Simulation summary

Crystal, Space group, Theory, Surface energy σ [J m⁻²]
Sr3Al3N5(100) surface, "P-1, #2", r2SCAN+rVV10, 1.20